DFT results

PBEsol predicts that the band of the O-H stretch of weakly hydrogen-bonded OH bonded to Ru and Si (one mode per cell) at the reacting site after the step O-Ru(EtCp)* + N2H4 → O-Ru(NHNH2)* + EtCpH (earlier: Ru(EtCp)(dmpd) binds at O-H and loses dmpd as Hdmpd; dmpd = 2,4-dimethylpentadienyl) on low-cristobalite SiO2(101) (single-silanol coverage: 4.9 nm⁻²) (1.6 nm² cell) (remark: such values missed their lab check in r2SCAN+rVV10; the product may have lower forms) has a harmonic vibrational frequency of 3346 cm⁻¹.